1. Cs2ZnBr4 in P21/m: r2SCAN+rVV10 ΔE_f -1.68 eV/atom
2. Na3ThPa2Te6 in P-1: r2SCAN+rVV10 ΔE_f -1.14 eV/atom
3. rhombohedral TmHI2 in R3m, #160: r2SCAN+rVV10 ΔE_f -1.36 eV/atom
4. monoclinic RbAg2F4 in C2/c, #15: DFT (r2SCAN) ΔE_f -1.76 eV/atom
5. orthorhombic Li8Sb2Po in Immm, #71: DFT (r2SCAN) ΔE_f -0.80 eV/atom
6. triclinic Li6Co2O7 in P-1, #2: r2SCAN+U ΔE_f -1.71 eV/atom
7. tetragonal Sc5Mg2Rh2Au in P4/mbm, #127: DFT (r2SCAN) ΔE_f -0.59 eV/atom
8. orthorhombic LaTi4N6 in Cmcm, #63: DFT (r2SCAN) ΔE_f -1.74 eV/atom
9. trigonal TlCr(SeO4)2 in P-3, #147: DFT (r2SCAN) ΔE_f -1.12 eV/atom
10. orthorhombic ZnNiHfO4 in Imma, #74: r2SCAN+U ΔE_f -2.45 eV/atom
11. orthorhombic Sc6RuCu5 in Cmmm, #65: DFT (r2SCAN) ΔE_f -0.34 eV/atom
12. orthorhombic CePtIn4 in Cmcm, #63: DFT (r2SCAN) ΔE_f -0.66 eV/atom
13. triclinic KScHBP2O9 in P-1, #2: DFT (r2SCAN) ΔE_f -2.65 eV/atom
14. cubic Ti3CuAl2N in Fd-3m, #227: DFT (r2SCAN) ΔE_f -0.92 eV/atom
15. orthorhombic Sc6PdCu2 in Immm, #71: DFT (r2SCAN) ΔE_f -0.31 eV/atom
16. monoclinic Y(SH)2I in P2_1/m, #11: r2SCAN+rVV10 ΔE_f -1.14 eV/atom
17. hexagonal MgFe2Al9 in P6/mmm, #191: DFT (r2SCAN) ΔE_f -0.10 eV/atom
18. orthorhombic CsCuHfTe2S in Cmcm, #63: r2SCAN+rVV10 ΔE_f -1.09 eV/atom
19. tetragonal LaSc4Mg5 in P4/mmm, #123: DFT (r2SCAN) ΔE_f -0.05 eV/atom
20. monoclinic NaTlZnCl4 in P2_1/m, #11: r2SCAN+rVV10 ΔE_f -1.57 eV/atom
21. tetragonal Zr3Cu4Sn6 in I4/mmm, #139: DFT (r2SCAN) ΔE_f -0.23 eV/atom
22. Y3Ir8Cu in R3m: DFT (r2SCAN) ΔE_f -0.58 eV/atom
23. monoclinic Na2EuGe6O14 in C2, #5: DFT (r2SCAN) ΔE_f -2.01 eV/atom
24. orthorhombic Y4GaCSb in Cmcm, #63: DFT (r2SCAN) ΔE_f -0.81 eV/atom
25. rhombohedral LaFeNi2 in R-3m, #166: DFT (r2SCAN) ΔE_f -0.17 eV/atom
26. orthorhombic Ag2CuHF6 in Pmn2_1, #31: r2SCAN+U ΔE_f -1.50 eV/atom
27. monoclinic Ca2Mn2O5 in Cm, #8: r2SCAN+U ΔE_f -2.58 eV/atom
28. orthorhombic AlS in Imm2, #44: DFT (r2SCAN) ΔE_f -0.96 eV/atom
29. Rb3K(O2)3 in C2/c: DFT (r2SCAN) ΔE_f -0.99 eV/atom
30. cubic LaMn4As12 in Im-3, #204: DFT (r2SCAN) ΔE_f -0.34 eV/atom
31. tetragonal K2NaTcO4 in I-4, #82: DFT (r2SCAN) ΔE_f -1.72 eV/atom
32. tetragonal Cs4Hg3Br10 in I4/mmm, #139: r2SCAN+rVV10 ΔE_f -1.28 eV/atom